Calculated properties

Formula	Symmetry	System	Theory	Result
epsilon-SnAg<sub>3</sub>	-	uniaxial strain ε = -1.5% along [010]	PBEsol	strain energy per atom 1.190 meV atom⁻¹; σ<sub>uniaxial</sub> (tensile > 0) -1.482 GPa
Y<sub>2</sub>SiS	I4<sub>1</sub>/amd	-	MACE-MPA-0 (machine-learned potential)	shear modulus (VRH average) 46.62 GPa; VRH Young's modulus 116.5 GPa; C<sub>11</sub> 192.2 GPa; C<sub>12</sub> 22.68 GPa; C<sub>13</sub> 21.41 GPa; C<sub>33</sub> 181.5 GPa
ScAgCuIn	F-43m	-	AM05	formation enthalpy -0.31 eV per atom
In<sub>2</sub>AgNi<sub>2</sub>Pd	Cmmm	-	r2SCAN	formation enthalpy -0.07 eV per atom